DFT results

Compound & Space group & Case & Theory & Result \\
\hline
Ba2MgSi2O7 & P-421m & at 300 K & r²SCAN & median mean free path of heat-carrying phonons 45 nm; median velocity of the phonons responsible for heat conduction 2.6 km s⁻¹; τ$_{median}$ of heat-conducting phonons 16 ps \\
CaBi$_{2}$TiO$_{6}$ & R3 & - & HSE & high-frequency relative permittivity 5.22; refractive index 2.28; Δn 0.114; reflectivity below the band gap 0.153; electronic part of the polarisability (α$_{el}$) 19.7 Å³ per formula unit \\
Ba$_{6}$OSe$_{3}$S$_{2}$ & C2/m & holes & HSE06 + spin-orbit coupling & peak relaxation-time-normalized power factor at room temperature with S at least 100 μV K⁻¹ in absolute value 7.8 ×10¹⁰ W/(m K² s) \\
YAl$_{3}$N$_{4}$ & Cm & N 1s core level, reference: TiN, in space group 225 & r²SCAN & VBM-referenced binding energy (BE) 394.88 eV; core-electron binding energy shift (ΔCEBE) -2.29 eV; ΔBE (initial-state contribution) -3.43 eV; final-state contribution to the core-level shift 1.14 eV \\